Simulation summary

At the PBE level, CHfSiZr [Pmc2_1] (remark: doubtful: it includes the strain energy of another functional's geometry) shows an enthalpy of mixing ΔH_mix from the Pmc21 end members Zr2CSi and Hf2CSi of -10.94 meV/atom.